clean W(110), reaction F* + SiF3* → SiF4 (ligand's removal by a reducing agent's fragment; following SiF4 → SiF3* + F*; the grafted Si is bonded to three W of the surface), 1.13 nm² surface cell
functional: r2SCAN+rVV10
remark: not checked against measurements; a higher saddle may lie on the way; the saddle covers only part of the step
max(Ej − Ei) over all states i and later states j of the reaction path, including the desorbed state: 1.34 eV

reaction Ir(EtCp)(cod)* → Ir(cyclo[C(CHCH3)CHCHCHCH])(cod)* + H* on Ir(211) precovered with 7.7 NH per nm², 1.82 nm² cell, cod: 1,5-cyclooctadiene
functional: optB88-vdW//rev-vdW-DF2
remark: the same calculation in rev-vdW-DF2 missed its lab check on clean surfaces' barriers
ETS relative to the gas-phase reactant: 0.21 eV

corundum (Al₂O₃), Ca-on-Al substitution paired with a Hf-on-Al substitution, charge -2, atom: Hf with 6 O at 2.03 to 2.20 Å and 1 Al at 2.57 Å, part of the defect
functional: HSE06 ΔSCF on r2SCAN geometries
remark: such values missed their lab check, which had only other elements; the frozen core may make Hf's shifts 10 to 20% too large
Hf 4f XPS chemical shift vs. Hf on the Al site (q = +1): -3.87 eV

InP (F-43m), recoiling P atom, bonded to 4 In, 144-atom cell at 0 K, kicked about 3° off [100], 52° from pointing at a bonded neighbour, on a line that passes 1.9 Å from the In atom 4.5 Å ahead
functional: r2SCAN molecular dynamics
maximum kinetic energy of any atom other than the PKA at a recoil energy of 6.91 eV: 0.8 eV
maximum kinetic energy of any atom other than the PKA at a recoil energy of 8.29 eV: 1.0 eV
maximum kinetic energy of any atom other than the PKA at a recoil energy of 9.95 eV: 1.5 eV
maximum kinetic energy of any atom other than the PKA at a recoil energy of 10.9 eV: 0.7 eV
maximum kinetic energy of any atom other than the PKA at a recoil energy of 11.9 eV: 0.7 eV

amorphous InGaO_x (In/Ga = 2/1), O atom (neighbours Ga at 1.88 Å (which has 5 O), In at 2.03 Å (4 O), In at 2.28 Å (6 O), In at 2.31 Å (6 O); 3.87 Å from the defect) at an O vacancy (charge +2; the missing O was bonded to 2 In and 1 Ga; nearest metals Ga at 2.0 Å, In at 2.0 Å, In at 2.5 Å, In at 3.4 Å and In at 3.4 Å)
functional: LAK ΔSCF on r2SCAN geometries
remark: not checked against measurements; a learned potential made the glass; without the cell's charged background, about 0.2 eV higher per unit of positive charge
O 1s BE shift vs. mean O BE of the defect-free film: 0.55 eV

six-coordinate site of α-AlF₃(011̄2), reaction Al* + 3 F* + 2 H2O(g) → Al vacancy + AlF(OH)2(g) + 2 HF(g) at a top Al atom (originally bonded to 6 F), 1.92 nm² surface cell
functional: rev-vdW-DF2//r2SCAN+rVV10
remark: r2SCAN+rVV10 missed its lab check on which materials etch
ΔE_rxn per atom removed (overall reaction): 5.72 eV

GaP (F4̄3m, No. 216), Ni interstitial at the Ga core of the perfect 60° dislocation, Burgers vector 1/2⟨110⟩, line along ⟨110⟩, glide plane (111), core structure: glide set, with a 5/7 ring and a single period, one defect per 15.4 Å of line
functional: HSE06 on r2SCAN geometries
remark: the same calculation in r2SCAN missed its lab check in Si
binding energy to the dislocation (positive = attractive) at a Fermi level 0.28 eV above the VBM: 0.25 eV
binding energy to the dislocation (positive = attractive) at a Fermi level 1.51 eV above the VBM: 0.96 eV

single sodium adatom on the germanium (100)-(2×1) surface with one hydrogen atom bonded to every dimer atom
functional: transition-state theory on HSE06//r2SCAN+rVV10 with r2SCAN+rVV10's prefactor
remark: the same calculation in r2SCAN+rVV10 missed its lab check on barriers; it lies within the top layers, so is no ordinary adatom; may depend on the cell and k-mesh
hopping rate per path in the second easiest direction at 25 °C: 2.2e+07 s⁻¹
hopping rate per path in the second easiest direction at 100 °C: 1.9e+08 s⁻¹
hopping rate per path in the second easiest direction at 250 °C: 2.3e+09 s⁻¹
hopping rate per path in the second easiest direction at 400 °C: 8.9e+09 s⁻¹

rutile (TiO₂), F-on-O substitution paired with a F-on-O substitution, charge 0, spin 1, about C2 symmetry, nucleus: O with 3 Ti at 1.87 to 2.03 Å, 2.03 Å from the atom with the most spin, mean of 2 alike
functional: r2SCAN on HSE06 geometries
remark: in a test radical the isotropic part was over 25% off the all-electron value
a_iso(¹⁷O): 1.83 MHz
¹⁷O dipolar hyperfine coupling T (A∥ = a_iso + 2T): -0.99 MHz

a single Re adatom on bare α-quartz SiO2(0001), closed by siloxane bridges
functional: r2SCAN+rVV10
remark: the adatom is metastable, as it's lower once it enters or rearranges the surface
minimum adatom–O distance in the ground-state adsorption geometry: 3.51 angstrom
height above the topmost atom of the clean surface at the most stable adsorption site: 2.93 angstrom
Bader charge at the most stable site: 0.05 e
unsigned Hirshfeld spin moment of the adatom in its ground-state adsorption site: 4.98 μB

Pb-doped Si (Fd-3m, 3.9×10²⁰ cm⁻³, 0.781 at.% substitutional Pb), periodic charge-neutral doping, pristine r2SCAN lattice constants, SOC not included
functional: HSE06 on r2SCAN geometries
remark: this method missed its lab check
theoretical doping-induced change in the separation of the host-like conduction and valence band edges: -0.046 eV

a Si dangling bond (backed by two O and one Si) near the interface of SiO2 on Si0.75Ge0.25(110) strained to Si, 1.4 Å into the amorphous SiO2 from interface 1, total charge 0, reaction: Si-Cl + H2O → Si-OH + HCl
functional: r2SCAN+rVV10
remark: one path at one site in one model; a higher saddle may be missing; not checked against measurements
activation energy of the forward reaction: 1.02 eV
barrier height for the reverse reaction: 1.05 eV

β-Si₃N₄(0001) surface with 6.0 NH₂/nm² and 6.0 NH/nm², reaction N-H* + ZnMe2 → N-ZnMe* + CH4 (first ligand exchange), 1.50 nm² supercell
functional: r2SCAN+rVV10
vibrational zero-point contribution to the energy barrier from the adsorbed state: -0.12 eV
ZPE contribution to the barrier height measured from the separated reactants: -0.09 eV
ZPE correction to E_ads (before reaction): 0.03 eV
ZPE(separated products) − ZPE(separated reactants): 0.00 eV

reaction HCl* → Cl* + H* on Ni-terminated δ-Ni2Si(100) (axes b < a < c) precovered with 5.7 Cl per nm², surface cell area 1.05 nm²
functional: harmonic transition-state theory on rev-vdW-DF2
remark: this method missed its lab check on clean surfaces' barriers; any barrier to entering the layer is left out
log10 γ (reaction probability per gas-phase collision with the surface, no blocking by the layer, 300 °C): 0.0

amorphous GaZnO_x (Ga/Zn = 5/1), Ga atom (bonded to 5 O; 3.83 Å from the defect) at interstitial H (charge -1; as a hydroxyl; nearest metals Zn at 2.5 Å, Ga at 2.5 Å, Zn at 2.6 Å, Ga at 2.8 Å and Ga at 3.0 Å)
functional: r²SCAN
remark: such values missed their lab check; a learned potential made the glass; metals trap two of the electrons
C_Q(⁷¹Ga): 26.7 MHz
quadrupolar asymmetry: 0.83

amorphous InZnO_x (In/Zn = 1/2), O atom (neighbours Zn at 1.93 Å (which has 4 O), Zn at 2.01 Å (5 O), Zn at 2.10 Å (4 O), In at 2.14 Å (5 O); 2.03 Å from the defect) at an O vacancy (charge +2; the missing O was bonded to 2 In and 2 Zn; nearest metals In at 2.4 Å, In at 2.4 Å, Zn at 2.5 Å, Zn at 2.5 Å and Zn at 2.8 Å)
functional: r2SCAN with half a core hole
remark: such values missed their lab check; a learned potential made the glass; includes a lasting rearrangement of the glass
ΔE_onset (O K-edge XAS, relative to the same atom without the defect): 0.14 eV
E_centroid(with defect) − E_centroid(without defect) for the same atom's O K-edge absorption: -0.42 eV

OsAl (Pm3̄m, No. 221), Y-on-Os substitution
functional: optB86b-vdW on r2SCAN geometries
remark: not checked against measurements
solution energy of Y relative to bulk Y and bulk Os: 1.22 eV

InGaZnO₄ (P2/m, No. 10), W-on-In substitution paired with an In monovacancy, Ga and Zn ordered in rows, charge -1, spin 1/2, on the In site with 6 O at a mean 2.19 Å and the In site with 6 O at a mean 2.19 Å, about C1 symmetry, nucleus: In with 6 O at 2.09 to 2.25 Å, 3.27 Å from the atom with the most spin
functional: HSE
remark: sensitive to the k-mesh; the isotropic part lacks core polarization
isotropic part of the ¹¹⁵In hyperfine interaction: 541 MHz
axial component of the ¹¹⁵In hyperfine tensor, (A∥ − a_iso)/2: 7.62 MHz

hydroxyl-covered wurtzite-type ZnO(0001) bearing 5.6 bridge-bonded OH groups per square nanometer, C atom (in C4H12InN2; bonded to 3 H and N; C-N 1.46 Å; one of 2 alike) of the adsorbed product of the step O-H* + In(NMe2)3 → O-In(NMe2)2* + HNMe2, adsorbed at an areal density of 0.92/nm²
functional: HSE06 ΔSCF on r2SCAN+rVV10 geometries
remark: not checked against measurements; the slab has an unscreened polarization field; the product may have lower forms
core-level C 1s binding-energy shift (relative to C bonded to 3 H and N in gaseous In(NMe2)3): -2.19 eV

amorphous InGaO_x (In/Ga = 1/2), Ga atom (bonded to 4 O; 3.97 Å from the defect) at an O vacancy holding one H (charge +1; as H on metal; the missing O was bonded to 1 In and 2 Ga; nearest metals Ga at 1.7 Å, In at 2.2 Å, Ga at 2.4 Å, In at 3.2 Å and Ga at 3.6 Å)
functional: LAK on r2SCAN geometries
remark: such values missed their lab check; a learned potential made the glass
C_Q(⁷¹Ga): -18.3 MHz

Ni solute atom at the [001] symmetric tilt Σ5 (310) grain boundary in face-centred cubic Al, 1 solute atom per 1.01 nm²
functional: r²SCAN
remark: only its sign was checked against measurements; may depend on the cell's size
Rice-Wang change in work of separation per solute atom, solute left in its as-cleaved position (negative if embrittling): 0.82 eV
change in the Griffith work of interfacial separation due to the solute (solute left at the site where cleavage finds it): 0.13 J m⁻²

reaction Pt(CH2CHCH2)2* → Pt(CH2CHCH2)(CH2CHCH)* + H* on Si-terminated PtSi(011) (axes b < a < c) precovered with 2.5 H per nm², surface cell area 1.58 nm²
functional: harmonic transition-state theory on rev-vdW-DF2
remark: this method missed its lab check on clean surfaces' barriers; the barrier may be too low, as DFT didn't follow the whole path; may be too fast, as any rise to the separated fragments isn't counted
log10(kf/s⁻¹) at 200 °C: 4.7
log10(kf/s⁻¹) at 300 °C: 6.1
log10(kf/s⁻¹) at 400 °C: 7.2
log10 γ (reaction probability per gas-phase collision with the surface, no blocking by the layer, 300 °C): 0.0

1T-HfS2 (P-3m1), Pb on Hf's site
functional: DD-RSH-CAM
remark: spin-orbit coupling matters here, and is left out; a lower state may be missing; a charge may not be stable
(-1/0) acceptor level above the valence band: 1.04 eV
(-1/0) acceptor level below the conduction band: 1.03 eV

freestanding (111)-oriented Hf₀.₅Zr₀.₅O₂ thin film 6 cation layers thick, cut from the ferroelectric orthorhombic Pca2_1 phase, polar axis c, Hf and Zr in alternate planes, with 1 × (OH⁻ added on the positive face and H⁺ added on the negative face), doped with 1 Sr for Hf and 1 O vacancy per 45 Å² cell, dopants in the outermost cation layer at the polarization's negative face
functional: r2SCAN+rVV10
remark: not checked against measurements; includes a lasting rearrangement of the host
average bond-vector distortion on doping, cation layer 1 counted from the P⁺ face: 0.00 angstrom
average bond-vector distortion on doping, cation layer 2 counted from the P⁺ face: 0.00 angstrom
average bond-vector distortion on doping, cation layer 3 counted from the P⁺ face: 0.01 angstrom
average bond-vector distortion on doping, cation layer 4 counted from the P⁺ face: 0.03 angstrom
average bond-vector distortion on doping, cation layer 5 counted from the P⁺ face: 0.12 angstrom
average bond-vector distortion on doping, cation layer 6 counted from the P⁺ face: 0.69 angstrom